{"formula": "a free-standing (-111) film of 6 cation layers cut from monoclinic (P21/c) HfO2", "case": "bare, doped with 2 N for O and 1 O vacancy per 44 Å² cell, dopants in the second cation layer", "xc": "r²SCAN+rVV10", "remark": "not checked against measurements; the k-mesh can miss a band edge", "ionisation energy (face near the dopants) [eV]": 6.95, "ionisation energy (far face) [eV]": 6.62, "electron affinity (face near the dopants) [eV]": 3.64, "electron affinity (far face) [eV]": 3.31, "calculated band gap (counting any surface states) [eV]": 3.31}